Computed values

r2SCAN+rVV10 with HSE06 band edges run on stibnite antimony(III) sulfide, P_Sb, Wyckoff position 4c, coordinated by 6 S at an average distance of 2.84 Å, most favourable growth conditions, Δμ_P = 0 eV and Δμ_Sb = -0.14 eV relative to the elemental phases (remark: not checked against measurements) finished: E_f(q = +1, EF = E_VBM) = 0.17 eV, E_f(q = -1, EF = E_VBM) = 2.27 eV
r2SCAN+rVV10 run on free-standing rutile (P42/mnm) SnO2(110) slab with 6 cation layers, unpassivated slab, 2×1 in-plane supercell, 1 Ti in place of Sn per 43 Å², dopants mid-slab (remark: not checked against measurements; the k-mesh can miss a band edge) finished: depth of the valence band maximum below the higher of the two surface vacuum levels = 7.80 eV, ionisation potential referenced to the lower of the two faces' vacuum levels = 7.69 eV, electron affinity referenced to the higher of the slab's two vacuum levels = 6.40 eV, EEA on the low-vacuum-level side of the slab = 6.29 eV, computed E_gap (counting any surface states) = 1.4 eV
HSE06 run on orthorhombic tritantalum pentanitride (Cmcm), Ca_Ta, substitutional on Wyckoff letter c (multiplicity 4), nitrogen coordination number 6, mean neighbour distance 2.08 Å (remark: this charge state isn't settled) finished: shortest Ca–N bond length, q = +1 = 2.34 angstrom, Ca displacement from the ideal lattice site, charge state +1 = 0.31 angstrom, shortest Ca–N bond length, q = -3 = 2.20 angstrom, Ca displacement from the ideal lattice site, charge state -3 = 0.01 angstrom
B2GP-PLYP-D3(BJ)//ωB97X-D3(BJ) run on gaseous BF(OH2), name: aquafluoroboron (remark: not checked against measurements; the neutral has a lower form; this method's vertical and adiabatic electronic energies are in an impossible order, so at least one is poor) finished: adiabatic electron affinity for forming the anion as weakly bound fragments = 2.47 eV